Simulation summary

hydrogenated a-C containing 36 atom % H (C96H54 supercell), reaction C=C + HF → C(F)-CH of one molecule with one C=C bond, at one 1.34 Å bond picked as typical, with the attacked C bonded to 3 C, and the double bond's other C to 1 H and 2 C at angles of 118° and 118° to the bond / r²SCAN+rVV10 (remark: the glass is a bond-switching model) / computed gap of the cell at Γ (before the molecule comes): 2.04 eV / computed gap of the cell at Γ (with the molecule beside it, before it reacts): 1.89 eV / computed gap of the cell at Γ (at the transition state): 1.53 eV / computed gap of the cell at Γ (in the product): 1.98 eV
Ti(OiPr)4 adsorbed on bare NiSi(010), in the setting Pnma, whose b is the shortest axis, coverage 0.44 × 10¹⁴ cm⁻², molecular state / vdW-DF2 (remark: not checked against measurements; partly dissociated, with a bond stretched by over 18%; the thin slab distorts; the surface is metastable, as it has a lower form) / adsorption energy (negative if bound): -1.69 eV
clean (001) face of TiSi2 in the C54 structure, surface Ti atom (bonded to 7 Si, and to N and Ta of the adsorbate; 0.1 Å above the adsorbate-free surface's top heavy atom) beside reacted Ta(NtBu)(NEt2)3 (split into C12H29N3Ta (on Si and Ti) and C4H10N (on Si and Ti)), adsorbate coverage of 0.64 per nm² / RPBE ΔSCF on r²SCAN+rVV10 geometries (remark: its lab check passed, but had no case like this; the thin slab distorts; the surface is metastable, as it has a lower form; its calibration, in a metal, may not carry over; other products may be lower) / core-level Ti 2p3/2 binding energy (from the Fermi level, calibrated to one measured line): 453.90 eV
isolated system of one neutral boron atom and one neutral technetium atom, lowest-energy state found, with respect to the isolated atoms / scalar-relativistic Hartree-Fock (remark: not checked against measurements) / interaction energy (0.9 Å apart): 58.01 eV / interaction energy (1 Å apart): 34.44 eV / interaction energy (1.1 Å apart): 19.94 eV / interaction energy (1.2 Å apart): 11.20 eV / interaction energy (1.3 Å apart): 6.053 eV / interaction energy (1.4 Å apart): 3.079 eV
NF3 adsorbate on the (110) face of fluorinated rutile TiO2, 5.2 terminal F/nm² and 5.2 bridging F/nm², coverage 0.87 × 10¹⁴ cm⁻², molecular state / ωB97M-V//r²SCAN+rVV10 (remark: not checked against measurements; depends on the slab's thickness; the surface is metastable, as it has a lower form) / adsorption energy (negative if bound): -0.19 eV
isolated system of one neutral manganese atom and one neutral iron atom, energies in the center-of-mass system, collision at zero impact parameter, lowest state found / scalar-relativistic CCSD(T) (remark: not checked against measurements; less sure, as one determinant describes the pair poorly) / distance of closest approach (at 3 eV): 1.731 Å / distance of closest approach (at 10 eV): 1.321 Å
amorphous InGaZnO4 with an O vacancy, quenched at a rate of 270 K/ps, 168-atom model no. 8 / DFT (r2SCAN) (remark: a learned potential made the glass; not checked against measurements; the RPA puts such levels lower in energy; corrected for the glass's own relaxation) / transition level below conduction band (+2/0, between each charge's most stable site): -0.16 eV
disilicon dinitride oxide (Si2ON2) [Cmc21, orthorhombic], manganese at an interstitial site / DFT (r2SCAN) / Bader charge of the Mn atom (defect charge +2): 1.48 e / Bader charge of the Mn atom (defect charge +1): 0.92 e / Bader charge of the Mn atom (defect charge -1): 0.67 e / Bader charge of the Mn atom (defect charge -2): -0.12 e
diyttrium tricarbide (Y2C3) [I-43d, cubic], cell and coordinates from the r²SCAN meta-GGA / HSE06 + Boltzmann transport with a constant mean free path (remark: the same calculation in r2SCAN missed its lab check) / ordinary weak-field Hall coefficient at 295 K (negative if electron-like): 24.4 ×10⁻¹⁰ m³/C
CaSi [Cmcm], Ca-Si divacancy / DFT (r2SCAN) (remark: this method missed its lab check on diffusion in compounds; uses lower magnetic states in which it wasn't relaxed) / effective formation energy (stoichiometric crystal at 300 °C): 2.14 eV
the gas-phase reaction Cd(NEt2)2 → Cd(NEt2) + NEt2 / a collision-limit estimate on CCSD(T)//PBE0-D3(BJ) (remark: not checked against measurements; a large T1 diagnostic; the program warned about an electronic state) / log10 of an upper bound on the high-pressure rate constant in s⁻¹ (200 °C): -8.5 / log10 of an upper bound on the high-pressure rate constant in s⁻¹ (300 °C): -3.5 / log10 of an upper bound on the high-pressure rate constant in s⁻¹ (400 °C): 0.1
the reaction CH2OH* → HCHO* + H* on Si-terminated MnP-type RhSi(011) (axes b < a < c) / rev-vdW-DF2 (remark: not checked against measurements) / reaction energy (each species adsorbed separately): -0.45 eV